First-principles data

MoO2Cl2 on GaAs(110) with every top Ga capped by one OH and every top As capped by one H (adsorbed without dissociation, 0.74/nm²) was studied in r2SCAN+rVV10 (remark: the surface is metastable, as it has a lower form; at best metastable, as a reacted form is lower in r2SCAN+rVV10), where its shortest Mo-O bond length between adsorbate and surface equals 2.11 angstrom, its minimum H-bond length, surface O-H···O (H···acceptor distance) equals 1.93 angstrom, its largest adsorption-induced change in Mo-Cl bond length equals 0.104 angstrom and its largest adsorption-induced change in Mo-O bond length equals 0.036 angstrom.